Computed values

With hybrid DFT (HSE06), we obtain for Ti2CuAl (space group P3m1) a density of states within about 0.4 eV of the Fermi level of 0.621 states/eV per atom. With r²SCAN+SOC, we obtain for VPd2Au2 (110) (space group No. 139) (5.9 Å thin film) a density of states within about 0.2 eV of the Fermi level of 0.859 states/eV per atom. With DFT (r2SCAN), we obtain for Ru substituting for Sr in scheelite-type SrMoO4 (space group I41/a) (1 in 4) a net spin moment of the cell of 4 μB and a largest spin moment on one atom of 3.251 μB. With SevenNet-0 (machine-learned potential), we obtain for MgIr8 (space group No. 139) a formation energy of -0.1 eV per atom. Calculations on Ru3Co (10-10) (space group No. 194) (9.1 Å thin film) with PBEsol+DMFT yield a largest lasting moment of a d shell in the paramagnet of 0.553 μB, a largest instantaneous moment of a d shell of 1.643 μB and a mass enhancement of the quasiparticles of 1.485. With DFT-PBEsol, we obtain for a P-for-As substitution (P_As) (site 3 of 4) in CoPdAs6 (space group No. 12) (1 out of 24) a substitution energy of -0.1 eV. With r²SCAN+rVV10, we obtain for Ni4Si (110) (space group No. 87) (11.5 Å thin film) a surface energy of 3.0 J/m². Calculations on an I-for-Se substitution (I_Se) in a sheet of ordered SnS1.5Se0.5 (1 out of 6) with DFT-PBEsol (remark: doubtful) yield a work function of 5.1 eV. With hybrid DFT (HSE06), we obtain for WIr2Al (space group P4/mmm) a calculated band gap of 0.0 eV. Calculations on a P-for-N substitution (P_N) (site 2 of 2) in Nb7C3N4 (space group No. 187) (8.33% P doping) with DFT (r2SCAN) yield a density of states within about 0.4 eV of the Fermi level of 0.463 states/eV per atom. Calculations on La2ZnAg7 (space group Amm2) with SOGGA yield a density of states within about 0.4 eV of the Fermi level of 0.608 states/eV per atom. Calculations on a neutral Sc vacancy (site 2 of 2) in ScGeSbTe4 (space group Cm) (42-atom cell, from the pure elements) with PET-OMat-S (machine-learned potential) yield a formation energy of 3.7 eV. With PBEsol+D3(BJ), we obtain for As2SSe2 (space group No. 166) a formation energy of -0.2 eV per atom. With DFT (r2SCAN), we obtain for a S-for-F substitution (S_F) in AgCrTeF2 (space group No. 10) (1 out of 12) a density of states within about 0.4 eV of the Fermi level of 0.213 states/eV per atom, a spin polarisation near the Fermi level of 43.44 %, a net spin moment of the cell of 19.66 μB and a largest spin moment on one atom of 2.904 μB. Calculations on a nanosheet of Pb2Bi2S5 (space group No. 164) (1 ML) with rev-vdW-DF2 yield a formation energy of -0.5 eV per atom. With DFT-PBEsol, we obtain for Pd6In3Sn5 (space group Cm) a density of states within about 0.4 eV of the Fermi level of 0.363 states/eV per atom and an energy of mixing from Pd3In4 and Pd3Sn4 in the C2/m structure of -17.11 meV/atom. Calculations on a neutral Pd monovacancy (V_Pd) in PdAuO2 (space group No. 194) (vs. pure elements, 32 atoms/cell) with DFT-PBEsol yield a formation energy of 0.3 eV. With hybrid DFT (HSE06), we obtain for Y6Zn3Si2Ge (space group No. 12) a density of states within about 0.4 eV of the Fermi level of 0.386 states/eV per atom and an energy of mixing from Y2ZnSi and Y2ZnGe in the P4/mmm structure of 0.100 meV/atom. Calculations on Co substituting for Mn in TaMnB4 (space group P6/mmm) (1 in 8) with SOGGA (remark: doubtful: it includes the strain energy of another functional's geometry) yield a substitution energy of 0.8 eV. Calculations on a neutral Ti monovacancy (V_Ti) (site 2 of 2) in Ti3Sb (space group No. 139) (36-site supercell) with DFT (r2SCAN) yield a mean outward shift of the defect site's first shell of neighbours of -0.004 Å and a largest shift of a host atom of 0.053 Å. With DFT (r2SCAN), we obtain for RhAg6Au2 (space group Immm) a density of states within about 0.4 eV of the Fermi level of 0.413 states/eV per atom and an energy of mixing from RhAu8 and RhAg8 in the I4/mmm structure of -42.60 meV/atom. Calculations on As substituting for Te in LaCuOTe (space group P4/nmm) (1 in 8) with r²SCAN+rVV10 (remark: doubtful: it includes the strain energy of another functional's geometry) yield a substitution energy of 0.5 eV. Calculations on Ga4NP2As (11-20) (space group No. 156) (5.6 Å thin film) with DFT (LDA) yield an ionization energy of 5.5 eV. With r²SCAN+rVV10, we obtain for Hf2NiCu3Al2 (11-20) (space group No. 156) (8.3 Å thin film) (remark: doubtful: it includes the strain energy of another functional's geometry) a surface energy of 2.4 J/m².